Calculated properties

At the hybrid DFT (HSE06) level, Fe on Si's site near the interface of pseudomorphic Si0.75Ge0.25 on Si(001) (2.1 Å into the Si0.75Ge0.25 from interface 1, at a site bonded to 4 Si) (remark: one site in one model; this method missed its lab check) shows an A_iso(57Fe) of the atom with the highest spin population, q = +1 of -13.9 MHz.